Simulation summary

Within r2SCAN+rVV10//rev-vdW-DF2, the reaction CHCCHCHCCHC* → CCHCHCCHC* + CH* on Ru(10-11) (remark: not checked against measurements) is found to have a reaction energy with each species adsorbed separately of -1.42 eV.

Al(C₂H₅)₂(CH₃)* dissociation to Al(C₂H₅)₂* + CH₃* on Al₃Ti(110)-Al was studied in r2SCAN+rVV10//rev-vdW-DF2 (remark: this method puts whole depositions too far uphill), where its reaction energy with each species adsorbed separately equals 0.02 eV.

Within optB88-vdW//rev-vdW-DF2, the bond scission of adsorbed CCHCHCCHO that gives CCHCHCCO* and H* on rhodium (211) (remark: not checked against measurements) is found to have a reaction energy with each species adsorbed separately of -0.01 eV.

Within rev-vdW-DF2//r2SCAN+rVV10, the reaction Hf(NMe2)4 → C8H23HfN4* + H* (by C-H scission; Hf(NMe2)4 = tetrakis(dimethylamido)hafnium) at a full inhibitor layer of butanoic acid (bound by nPrCOOH → C4H7O* + O* + ½ H2; 4.0 per nm²) on clean (110) facet of W (1.48 nm² cell) (remark: not checked against measurements; a product has no bond to the surface, and might desorb) is found to have a ΔE_rxn (separated reactants → adsorbed products) of -0.11 eV.

The reaction MoO2Cl2 → MoO2Cl* + Cl* at a full inhibitor layer of CF3COOH (bound by CF3COOH → C2OF3* + O* + ½ H2; 3.9 per nm²) on clean (110) facet of Mo (1.54 nm² cell) was studied in rev-vdW-DF2//r2SCAN+rVV10 (remark: not checked against measurements), where its ΔE_rxn (separated reactants → adsorbed products) equals -0.41 eV.

Within rev-vdW-DF2, bond cleavage in adsorbed SiH₂N(C(CH₃)(NCH(CH₃)₂))(CH(CH₃)₂) yielding the adsorbates SiHN(C(CH₃)(NCH(CH₃)₂))(CH(CH₃)₂) and H on CoSi₂(110) with mixed Co/Si termination (remark: not checked against measurements) is found to have a reaction energy with each species adsorbed separately of 0.03 eV.

Within rev-vdW-DF2 on r2SCAN+rVV10 geometries, the reaction P=O + H2O → P(OH)-OH of one molecule with one P=O bond in phosphosilicate glass (PSG) with P:Si = 1:8 (Si₃₂P₄O₇₄ model) (at one 1.45 Å bond picked as typical, with the attacked P bonded to O at 1.45, O at 1.55, O at 1.55 and O at 1.59 Å, and the double bond's O to 1 P) (remark: the same calculation in r2SCAN+rVV10 missed its lab check on reaction energies; the glass is a bond-switching model) is found to have a ΔE_r with respect to the isolated gas molecule and the empty glass host (exothermic if < 0) of 0.37 eV.

Within ωB97M-V//r2SCAN+rVV10, the reaction SiCl3* + H* → SiCl2* + HCl(g) (elimination from an adsorbed fragment; the group's Cl leaves with the other site's H, and its Si atom bonds to that site) at the two atoms of one dimer (Ge-SiCl3 and Ge-H) on H/Si(001)-(2×1), H-covered everywhere but the reaction site (2.36 nm² cell) (remark: not checked against measurements) is found to have a reaction energy to the separated products of 2.36 eV, an energy of reaction to the adsorbed products (desorption not included) of 2.12 eV and a product desorption energy of 0.24 eV.

the bond scission of adsorbed CH₃CO that gives CH₂CO* and H* on nickel (111) was studied in r2SCAN+rVV10//rev-vdW-DF2 (remark: not checked against measurements), where its reaction energy with each species adsorbed separately equals 0.08 eV.

Within r2SCAN+rVV10//rev-vdW-DF2, the decomposition SiHF* → SiF* + H* over Si-terminated PtSi(011), indexed with b < a < c (remark: not checked against measurements) is found to have a reaction energy with each species adsorbed separately of -0.54 eV.

Within rev-vdW-DF2, CH₂CHC* dissociation to CHCHC* + H* over Si-terminated TiSi(210) (lattice constants b < c < a) (remark: not checked against measurements) is found to have a reaction energy with each species adsorbed separately of 0.09 eV.

Within RPBE//rev-vdW-DF2, the reaction C2* → 2 C* on Sc/Si-terminated ScSi(010) (axes c < a < b) (remark: not checked against measurements) is found to have a reaction energy with each species adsorbed separately of 1.60 eV.

Cu–O bond cleavage in adsorbed CuO on Cu(111), leaving Cu* and O* was studied in RPBE//rev-vdW-DF2 (remark: this method puts whole depositions too far uphill), where its reaction energy with each species adsorbed separately equals -0.14 eV.

Within r2SCAN+rVV10//rev-vdW-DF2, the reaction Al(CH3CH(CH2)CH3)Cl* → Al(CH3CH(CH2)CH3)* + Cl* on Al-terminated θ-CuAl2(001) (remark: this method puts whole depositions too far uphill) is found to have a reaction energy with each species adsorbed separately of 0.25 eV.

Within r2SCAN+rVV10//rev-vdW-DF2, the RuF₄* ⟶ RuF₃* + F* dissociation on the mixed Ru/Si-terminated (110) facet of RuSi (CsCl type) (remark: this method puts whole depositions too far uphill) is found to have a reaction energy with each species adsorbed separately of -0.85 eV.

the reaction Al(C2H5)2(acac)* → Al(C2H5)(acac)* + C2H5* on Al/Ni-terminated NiAl(110) (acac: acetylacetonate) was studied in rev-vdW-DF2 (remark: this method puts whole depositions too far uphill), where its reaction energy with each species adsorbed separately equals -0.08 eV.